Simulation summary

At the hybrid DFT (HSE06) level, a substitutional arsenic impurity at the oxygen site (AsO) in zeta-Nb2O5 (on the 8f site with 2 Nb neighbours at a mean 1.94 Å) (remark: this charge state isn't settled) shows a d_min(As–O), q = +7 of 1.79 Å and an As displacement from the ideal lattice site, charge state +7 of 2.12 Å.